Computed values

compound & space group & case & method & result \\
\hline
orthorhombic Ru3Pd2Ge2Si3 & Cmmm & at 3 GPa & r2SCAN meta-GGA & longest center-to-vertex distance in the Si coordination polyhedron 2.610 Å; relative volume variation -1.364 % \\
tetragonal Sr2RuPbO6 & I4/m & - & WC & net spin moment 0.2 Bohr magnetons per atom \\